Simulation summary

r²SCAN+rVV10 run on amorphous HfO2 with 6.7 OH per nm², reaction OH* + Hthd → thd* + H2O (Hthd = 2,2,6,6-tetramethyl-3,5-heptanedione (enol)), 2.39 nm² cell (remark: not checked against measurements; one patch of a glass that a learned potential made; other bonds change too) finished: reaction energy to the fully separated products, referenced to the separated reactants = -0.58 eV, by-product desorption energy = 0.92 eV